Calculated properties

According to r2SCAN50, GeS2 [Pnnm] has a theoretical smallest direct gap of 3.132 eV.
At the PET-OMAD-S (machine-learned potential) level, Bi2CdCaCs2 [#115] shows a bulk modulus of 16 GPa.
In experiments on CdS (F-43m), the band gap is 2.5 eV (cubic, 298 K). At the hybrid DFT (HSE06) level, hawleyite (cadmium sulfide) shows a theoretical band gap of 2.11 eV.
According to PBEsol+D3(BJ), AlLiRbCsH6 [#156] has a hole mass (harmonic mean over directions) of 0.511 m_e.